First-principles data

- Sn2ScTaO6 in Pmm2: LDA ΔEf -2.73 eV/atom
- HfTa3N4 in R-3m, under 2 GPa: PBE density of states within about 0.2 eV of the Fermi energy 0.394 states/eV per atom